Computed values

Crystal & Space group & Method & Principal EFG component Vzz at the Ta site [×10²¹ V/m²] & Magnitude of the Ta quadrupole coupling constant [MHz] & Highest Ta NQR frequency [MHz] & Principal EFG component Vzz at the Au site [×10²¹ V/m²] & Asymmetry parameter of the electric field gradient at Au \\
\hline
Ta2Ni9Au & P4/mmm & r2SCAN & 0.88 & 67.2 & 14.4 & -1.89 & 0.00 \\